Simulation summary

With RPBE-D3//r2SCAN+rVV10, we obtain for AlMeCl2 adsorbed on α-quartz SiO2(0001) with 9.7 geminal silanols per nm² (coverage 0.70 per nm², intact) (remark: the same calculation in r2SCAN+rVV10 missed its lab check; counts from the monomer, though the vapour can be largely dimers) an adsorption energy (negative if bound) of -1.20 eV.